1. Zr2TaRu6Sn3 (Cmmm): PET-OMAD-S (machine-learned potential) (remark: doubtful: the cell is unstable against strain in DFT) polycrystalline shear modulus in the Voigt-Reuss-Hill approximation 83.77 GPa, aggregate Young's modulus Y (VRH) 220.5 GPa, VRH Poisson's ratio 0.316, polycrystalline longitudinal sound velocity 5.256 km/s, S-wave velocity of the polycrystalline material 2.725 km/s, ΘD (elastic) 358.4 K
2. Hf₂CuIr (Fm3̄m): DFT (PBEsol) (remark: without LO-TO splitting) highest phonon wavenumber at q = 0 (without LO–TO splitting) 144 cm^-1